Calculated properties

gas-phase reaction Zr(OMe)4(thf) → Zr(OMe)4 + THF, thf: tetrahydrofuran / CCSD(T)//PBE0-D3(BJ) (remark: not checked against measurements) / bond dissociation enthalpy at 298 K: 55.0 kJ/mol
gas-phase reaction ZnH(SH) → ZnH + SH / ωB97M(2)//PBE0-D3(BJ) (remark: not checked against measurements) / bond dissociation enthalpy at 298 K: 364.3 kJ/mol
the gas-phase reaction SnCl3(OtBu) → SnCl2(OtBu) + Cl / PBE0-D3(BJ) / bond dissociation enthalpy at 298 K: 346.1 kJ/mol / reaction entropy at 298 K and 1 bar: 141 J/(mol K)
gas-phase reaction WF4 → WF3 + F / PBE0-D3(BJ) / bond dissociation enthalpy at 298 K: 491.3 kJ/mol / reaction entropy at 298 K and 1 bar: 146 J/(mol K)
gas-phase reaction AlMeCl2(thf) → AlMeCl2 + THF, thf: tetrahydrofuran / CCSD(T)//PBE0-D3(BJ) / bond dissociation enthalpy at 298 K: 134.3 kJ/mol
gas-phase reaction B(SiMe3)Cl2 → BCl2 + SiMe3 / PBE0-D3(BJ) (remark: not checked against measurements) / bond dissociation enthalpy at 298 K: 357.9 kJ/mol / reaction entropy at 298 K and 1 bar: 161 J/(mol K)
gas-phase reaction ZnMe(SH) → ZnMe + SH / CCSD(T)//PBE0-D3(BJ) (remark: not checked against measurements) / bond dissociation enthalpy at 298 K: 368.5 kJ/mol
the gas-phase reaction HfPh4 → HfPh3 + Ph / r2SCAN-D4//PBE0-D3(BJ) (remark: not checked against measurements) / bond dissociation enthalpy at 298 K: 354.7 kJ/mol
gas-phase reaction PtCl2(cod) → PtCl(cod) + Cl, cod: 1,5-cyclooctadiene / r2SCAN-D4//PBE0-D3(BJ) (remark: not checked against measurements) / bond dissociation enthalpy at 298 K: 361.7 kJ/mol
gas-phase reaction SiEt(OMe)3 → Si(OMe)3 + Et / CCSD(T)//PBE0-D3(BJ) / bond dissociation enthalpy at 298 K: 389.5 kJ/mol
the gas-phase reaction TaH2 → TaH + H / ωB97M-V//PBE0-D3(BJ) (remark: not checked against measurements; spin-orbit coupling is treated only roughly; a ground state's spin is unsure) / bond dissociation enthalpy at 298 K: 294.0 kJ/mol / Gibbs energy of reaction at 298 K and 1 bar: 268 kJ/mol / Gibbs energy of reaction at 500 K and 1 bar: 250 kJ/mol / Gibbs energy of reaction at 700 K and 1 bar: 231 kJ/mol
gas-phase reaction MgCl(OEt) → MgCl + OEt / ωB97M(2)//PBE0-D3(BJ) (remark: not checked against measurements) / bond dissociation enthalpy at 298 K: 380.0 kJ/mol